Compound  Symmetry  Case  Method  Volume [Å³/atom]
Eu2OBr2  Ibam, No. 72  -  PBE  26.9
GeCH3F3  R3m, No. 160  -  rev-vdW-DF2  13.0
Hf3Nb7  C2/m, No. 12  without spin polarization  r2SCAN  19.3
Fe2OsO6  P-31m, No. 162  -  r²SCAN+U  10.2